Q: What does MS-B86bl give for Ag4SiGeS2Te4 (Cm) (1 + 1 superlattice) (remark: doubtful: it includes the strain energy of another functional's geometry)?
A: The heat of formation is -0.1 eV per atom.

Q: What does MACE-MPA-0 (machine-learned potential) give for GaBiAl2O6 (No. 146) (superlattice, 2/2 stacking)?
A: The heat of formation is -2.3 eV per atom.

Q: What does PET-OMat-S (machine-learned potential) give for LaPtGaN (No. 129)?
A: The heat of formation is -1.0 eV per atom.

Q: What does HSE06 give for Sc3Ru2Fe (No. 123) (remark: doubtful: it includes the strain energy of another functional's geometry)?
A: The heat of formation is -0.5 eV per atom.

Q: What does OFR2 give for Sc2NAs (No. 166) (remark: doubtful: it includes the strain energy of another functional's geometry)?
A: The heat of formation is -1.6 eV per atom.

Q: What does PET-MAD-S 1.6 (machine-learned potential) give for HfTiV6 (P21/m) (2 + 2 superlattice)?
A: The heat of formation is 0.1 eV per atom.

Task: estimate the rSCAN result for Cr4AlGa (No. 129) (superlattice, 2/2 stacking) (remark: doubtful: it includes the strain energy of another functional's geometry).
Answer: heat of formation 0.1 eV per atom

Q: What does PBEsol give for WCo5 (No. 65)?
A: The heat of formation is 0.0 eV per atom.

Task: estimate the PET-MAD-S 1.6 (machine-learned potential) result for ZnSnGePBi (No. 1).
Answer: heat of formation 0.1 eV per atom

Q: What does r²SCAN+SOC give for Ta2WAl (No. 123)?
A: The heat of formation is -0.2 eV per atom.

Task: estimate the RPA@PBEsol result for Mn2B (I4/mcm) (remark: doubtful: it includes the strain energy of another functional's geometry).
Answer: heat of formation -0.4 eV per atom
Measurements on it find a formation enthalpy of -91.6 kJ/mol (tetragonal, 298 K).

Task: estimate the BEEF-vdW result for NbPtSi (No. 62) (remark: doubtful: it includes the strain energy of another functional's geometry).
Answer: heat of formation -0.8 eV per atom

Q: What does PET-MAD-S 1.6 (machine-learned potential) give for YZn2AlGa (Pma2) (2 + 2 superlattice)?
A: The heat of formation is -0.5 eV per atom.

Task: estimate the SCAN result for Ca2MoWO8 (No. 13) (superlattice, 2/2 stacking) (remark: doubtful: it includes the strain energy of another functional's geometry).
Answer: heat of formation -2.8 eV per atom

Q: What does PBEsol give for Zr2ZnN (Cmcm)?
A: The heat of formation is -1.1 eV per atom.

Task: estimate the HSE06 result for MoAs (molybdenum monoarsenide) (No. 109).
Answer: heat of formation -0.3 eV per atom